{"formula": "W2MoS5Se", "case": "sheet", "xc": "HSE06@PBE", "remark": "doubtful", "VBM depth below vacuum [eV]": 6.00}
{"formula": "W3MoO12", "sg": "R-3", "xc": "PBEsol", "volume per atom [Å^3/atom]": 13.8}
{"formula": "ZrSc5N6", "sg": "C2/m, No. 12", "xc": "PBE", "volume per atom [Å^3/atom]": 11.6}
{"formula": "YInN2", "sg": "P4/mmm, No. 123", "xc": "PBEsol", "minimum optical phonon frequency ω_min at the Γ point (imaginary modes negative) [cm⁻¹]": 115.1}
{"formula": "CsRbSnFI5", "sg": "Imm2, No. 44", "xc": "r2SCAN", "volume per atom [Å^3/atom]": 43.6}
{"formula": "AuCd", "sg": "Pm-3m, No. 221", "case": "in the AuZn lattice", "xc": "SevenNet-l3i5 (machine-learned potential)", "remark": "without LO-TO splitting", "ω_max(Γ) [cm⁻¹]": 162}
{"formula": "yttrium trialuminide", "sg": "Pm-3m, No. 221", "case": "in the YPt3 lattice", "xc": "AM05", "average DOS within approximately ±0.2 eV of the Fermi level [states/eV per atom]": 0.253, "mean Fermi speed [10⁵ m/s]": 9.202}
{"formula": "InNaO", "sg": "P4/mmm, No. 123", "xc": "MACE-MPA-0 (machine-learned potential)", "Debye temperature from elastic constants [K]": 352.6}